{"formula": "Ta₇W", "sg": "R3̄m", "xc": "DFT-r2SCAN", "mean density of states in a window of roughly ±0.2 eV centred on EF [states/eV per atom]": 1.124}
{"formula": "LiCe₂OsO₆", "sg": "P2₁/c", "xc": "DFT-PBEsol", "formation energy from the elements [eV per atom]": -2.6}